DFT results

Calculations on the gas-phase silylation RhH(CO)4 + Si2H6 → Rh(SiH3)(CO)4 + SiH4 with transition-state theory with Eckart tunneling on PW6B95-D3(BJ)//ωB97X-D3(BJ) (remark: not checked against measurements) yield a log10 of the high-pressure-limit rate constant (cm³ molecule⁻¹ s⁻¹) at 100 °C of -41.6, a log10 of the high-pressure-limit rate constant (cm³ molecule⁻¹ s⁻¹) at 200 °C of -35.9, a log10 of the high-pressure-limit rate constant (cm³ molecule⁻¹ s⁻¹) at 300 °C of -32.1 and a log10 of the high-pressure-limit rate constant (cm³ molecule⁻¹ s⁻¹) at 400 °C of -29.5.